Simulation summary

ωB97X-D3(BJ) predicts that gaseous GaH3(PMe3)⁺ (doublet, in loosely held pieces, cation of: trihydrido(trimethylphosphine)gallium) has a minimum Ga-H distance of 1.573 Å and an internuclear separation R(Ga–P) of 2.401 Å.